DFT results

With transition-state theory on r²SCAN+rVV10, we obtain for the reaction As-Se + H2O → As-OH + H-Se of one molecule with one As-Se bond in As$_2$Se$_3$ (amorphous) (one representative site, d(As–Se) = 2.43 Å, ∠As–Se–As = 98°, attacked As bound to 3 Se, leaving Se to 2 As) (remark: not checked against measurements; a learned potential made the glass; no tunnelling or back reaction) a lg A at 900 °C (prefactor A in s⁻¹, incl. ZPVE contribution) of 13.3.
Calculations on a surface Si atom (bonded to 4 N, and to N of the adsorbate; 1.7 Å below the adsorbate-free surface's top heavy atom) beside intact adsorbed HNMe2 on non-crystalline Si$_3$N$_4$ functionalized with NH$_2$ at 4.3 groups/nm² and NH at 4.3 groups/nm² (at a coverage of 0.86/nm²) with r²SCAN on r²SCAN+rVV10 geometries (remark: one small patch, and a learned potential made the glass; the surface is metastable, as it has a lower form) yield a Si Bader charge (ground state) of 3.04 e and a net Bader charge of the core-ionized silicon atom, core-hole charge included of 2.83 e.
Calculations on C on O's site next to Ge on Al's site in α-Al2O3 (R-3c) (charge -1, atom: Al with 1 C at 1.86 Å and 5 O at 1.88 to 2.06 Å, 1.9 Å from the defect) with DFT-r2SCAN yield a net Bader charge on Al in the ground state of 2.47 e and a shift in the QTAIM atomic charge of Al from its value in the defect-free crystal of -0.05 e.
With DFT-r2SCAN, we obtain for a Ga atom (bonded to 4 O; 2.98 Å from the defect) at interstitial H (charge -1; as a hydroxyl; nearest metals Zn at 2.3 Å, Zn at 2.6 Å, Zn at 2.6 Å, In at 2.7 Å and Ga at 3.0 Å) in amorphous indium gallium zinc oxide with an atomic ratio of In:Ga:Zn = 5:1:3 (remark: not checked against measurements; a learned potential made the glass; it may ionize in a larger cell; metals trap two of the electrons, and in HSE06 such forms are almost never as stable as charge +1; without the cell's charged background, about 0.2 eV higher per unit of positive charge; with the core hole its sign may differ) a ΔE$_B$(Ga 1s, initial state) with respect to the pristine-film Ga average of 0.28 eV and an initial-state Ga 1s core-level binding energy shift relative to the same atom in the defect-free structure of 0.08 eV.
Calculations on vanadium at the In position in indium gallium zinc oxide (R3m) (ordered host, 1×10²⁰ defects per cm³ in charge state +2, excluding free-carrier scattering) with PBEsol (partly with r²SCAN force constants) + T-matrix and Boltzmann transport (remark: the same calculation in r2SCAN missed its lab check on dopants that give free carriers; the change in the bonds probably reaches beyond the atoms calculated; the real, disordered material conducts heat much less well) yield an average phonon-defect scattering rate at 0.5 THz due to the mass difference only of 0.0051 ns⁻¹, an average phonon-defect scattering rate at 1 THz due to the mass difference only of 0.076 ns⁻¹, an average phonon-defect scattering rate at 1.5 THz due to the mass difference only of 0.41 ns⁻¹, an average phonon-defect scattering rate at 2 THz due to the mass difference only of 0.92 ns⁻¹, an average phonon-defect scattering rate at 3 THz due to the mass difference only of 10 ns⁻¹ and an average phonon-defect scattering rate at 4 THz due to the mass difference only of 19 ns⁻¹.
Calculations on the reaction Ti(N(CH3)2)Cl2* → Ti(N(CH3)2)Cl* + Cl* on Al-terminated γ-TiAl(110) with rev-vdW-DF2 (remark: this method missed its lab check) yield a forward activation barrier from the adsorbed reactant of 0.50 eV.
With LAK + Boltzmann transport with a constant relaxation time, we obtain for trinickel boride (Pnma) (r²SCAN meta-GGA geometry, axes labelled b, a, c from longest to shortest) (remark: the same calculation in r2SCAN missed its lab check on Hall coefficients for a constant mean free path; a component's sign depends on the scattering that is assumed) an initial slope dρ_H/dB of the ordinary Hall resistivity for B ∥ a at 295 K (negative if electron-like) of 0.208 ×10⁻¹⁰ m³/C, an ordinary Hall coefficient for B ∥ b and ω$_{cτ}$ ≪ 1 at 295 K (R$_H$ < 0 for electrons) of -0.441 ×10⁻¹⁰ m³/C, a 295 K low-field ordinary Hall coefficient (B along c, electrons negative, holes positive) of -2.05 ×10⁻¹⁰ m³/C and an ordinary Hall coefficient R$_0$ in the weak-field limit at 295 K, averaged over directions (negative for electron-like carriers) of -0.761 ×10⁻¹⁰ m³/C.
Calculations on GaAs (space group F-43m) doped with Bi to 1.4×10²¹ cm⁻³ (6.25% substitution of As) (neutral dopants arranged periodically, fixed undoped r2SCAN cell, without spin-orbit interaction) with LAK on r²SCAN geometries (remark: not checked against measurements) yield a VBM shift upon doping, with host-core alignment of 0.169 eV, a VBM spectral weight of 91 %, a Bi contribution to the valence band maximum of 12 %, a doping-induced conduction band edge shift (aligned at the host cores) of 0.026 eV, a Bloch character retained by the conduction band edge of 93 % and a proportion of the CBM wavefunction residing on Bi of 1.8 %.
Calculations on SiCl2OCH(CH2N(CH3)2)(CH3) adsorbed on Si-terminated NiSi2(111) with rev-vdW-DF2 yield a longest intra-adsorbate Si-Cl bond length of 2.08 Å.
Calculations on the reaction TiCl4 → TiCl3* + Cl* on bare Ru(0001) (1.01 nm² cell) with rev-vdW-DF2//r²SCAN+rVV10 (remark: r2SCAN+rVV10 missed its lab check on barriers; a higher saddle may lie on the way; other bonds change too) yield an activation barrier from the adsorbed state of 0.19 eV and an energy of the transition state with respect to the separated reactants of -2.77 eV.
Calculations on one Si atom in Cu(111) (substitutional site, top surface layer) with BEEF-vdW on rescaled rev-vdW-DF2 geometries (remark: the same calculation in rev-vdW-DF2 missed its lab check on pure metals) yield a Si-for-Cu substitution energy vs. solid silicon and copper of -0.36 eV and an impurity segregation energy, E(this site) − E(same site type 4.1 Å deep) of -0.17 eV.
Calculations on gaseous ZrCl2(OtBu) (name: (tert-butoxo)dichlorozirconium) with binary-encounter-Bethe (BEB) theory on Hartree-Fock orbitals with an ωB97M-V threshold (remark: not checked against measurements; Hartree-Fock's electronic state may differ from DFT's) yield a total EI cross section (8 eV) of 0.118 Å², a total EI cross section (10 eV) of 0.417 Å², a total EI cross section (12 eV) of 0.672 Å², a total EI cross section (15 eV) of 2.54 Å², a total EI cross section (20 eV) of 7.41 Å² and a total EI cross section (30 eV) of 14.3 Å².